Simulation summary

monoclinic hafnium dioxide [P2$_1$/c], S$_{O}$–Zr$_{Hf}$ center, charge +1, spin 1/2, on the O site with 3 Hf at a mean 2.08 Å, about C1 symmetry, nucleus: Hf with 6 O at 2.05 to 2.25 Å and 1 S at 2.43 Å, 2.43 Å from the atom with the most spin
functional: PBEsol on HSE06 geometries
remark: this charge is never the stable one; the isotropic part lacks core polarization
isotropic ¹⁷⁷Hf hyperfine coupling a: 10.0 MHz
axial ¹⁷⁷Hf hyperfine coupling b (A∥ = a + 2b): 3.30 MHz